First-principles data

Crystal	System	Method	Remark	Transition level above valence band of Si0.75Ge0.25 (+1/0) [eV]	Transition level above valence band of Si0.75Ge0.25 (0/-1) [eV]
interstitial H at the interface between SiO<sub>2</sub> and Si<sub>0.75</sub>Ge<sub>0.25</sub>(001) strained to the Si lattice	site 8.3 Å into the Si<sub>0.75</sub>Ge<sub>0.25</sub> layer from interface 1, +1 charge state bonded to 1 Ge + 1 Si, -1 charge state bonded to 1 Si	HISS	one site in one model; a metastable level in HSE06; the same calculation in HSE06 missed its lab check	0.90	0.52